Calculated properties

When dicarbonyl(methylcyclopentadienyl)(nitrosyl)molybdenum adsorbed on a full inhibitor layer of bis(dimethylamino)dimethylsilane (bound by SiMe2(NMe2)2 + H* → SiC4H12N* + C2H7N; 2.1 per nm²) on amorphous SiO₂ with 4.1 OH per 100 Å² of surface (1.45 nm² periodic slab model) is calculated with transition-state theory on ωB97M-V//r2SCAN+rVV10 (remark: not checked against measurements; one patch of a glass that a learned potential made; the slab has a lower form; with estimated vibrations), the Arrhenius activation energy of molecular desorption (250 °C) is 0.73 eV, the log10 of the rate constant of molecular desorption in s⁻¹ (150 °C) is 9.1, the log10 of the rate constant of molecular desorption in s⁻¹ (250 °C) is 10.8 and the log10 of the rate constant of molecular desorption in s⁻¹ (350 °C) is 11.9.